Calculated properties

Si4GeC2Sn [Pm] (+4.5% biaxial strain in the (100) plane, other dimensions held) was studied in DFT (PBE), where its density of states N(E) averaged over approximately EF ± 0.2 eV equals 0.240 states/eV per atom. RuIrCuAl [P4mm, No. 99] was studied in DFT (LDA), where its density of states N(E) averaged over approximately EF ± 0.2 eV equals 0.864 states/eV per atom and its mean Fermi velocity ⟨vF⟩ equals 2.746 10⁵ m/s. LaFe₂BiO₆ [R32, No. 155] was studied in DFT (PBEsol), where its density of states N(E) averaged over approximately EF ± 0.2 eV equals 0.577 states/eV per atom, its spin polarisation of the electronic states near the Fermi level equals -62.89 % and its highest spin magnetic moment among all atomic sites equals 2.564 μB. Within DFT (r2SCAN), SnCdSeTe [P4/mmm] is found to have a density of states N(E) averaged over approximately EF ± 0.2 eV of 0.178 states/eV per atom and a mean Fermi velocity ⟨vF⟩ of 7.425 10⁵ m/s. Within DFT (PBE), Fe₂CoNi [P4/mmm, No. 123] ((001) in-plane biaxial strain of +0.5%) is found to have a density of states N(E) averaged over approximately EF ± 0.2 eV of 1.197 states/eV per atom, a spin polarisation of the electronic states near the Fermi level of -72.93 %, a highest spin magnetic moment among all atomic sites of 2.822 μB, an energy relative to the unstrained structure of 0.235 meV atom⁻¹ and a half-trace of the in-plane stress tensor (compression negative) of 0.593 GPa. W₃Fe [R3̄m, No. 166] was studied in DFT (r2SCAN), where its density of states N(E) averaged over approximately EF ± 0.2 eV equals 0.573 states/eV per atom, its mean Fermi velocity ⟨vF⟩ equals 5.439 10⁵ m/s, its spin polarisation of the electronic states near the Fermi level equals 32.76 % and its highest spin magnetic moment among all atomic sites equals 2.632 μB. SnNb3C2Ge2 [P3m1] was studied in DFT (LDA), where its density of states N(E) averaged over approximately EF ± 0.2 eV equals 0.724 states/eV per atom. Within DFT (LDA), Hg₅STe₄ [Cm, No. 8] (using the Cd₅STe₄ cell parameters) (remark: doubtful) is found to have a density of states N(E) averaged over approximately EF ± 0.2 eV of 0.043 states/eV per atom.